DFT results

Ag2CdSnSe2S2 (Fmm2) by r2SCAN+rVV10 shifted to the HSE06 gap → zero-frequency electronic refractive index 2.71, high-frequency dielectric constant 7.33, index of refraction at 589 nm 2.82, Δn(λ → ∞) 0.093, birefringence at a wavelength of 589 nm 0.287, energy at which direct absorption first reaches 1 per micrometre 0.97 eV